At the r2SCAN+rVV10 level, a Cl atom (bonded to 2 Hf of the surface) of reacted SiCl4 (split into Cl3Si (on Hf and O) and Cl (on Hf)) on pristine (001) facet of m-HfO$_2$ (coverage 0.95 per nm²) (remark: the surface is metastable, as it has a lower form; includes a rearrangement of the slab; other products may be lower) shows a shortest bond length Cl-Hf (to the surface) of 2.58 Å, a longest bond length Cl-Hf (to the surface) of 2.68 Å and a height above the adsorbate-free surface's top heavy atom of 0.3 Å.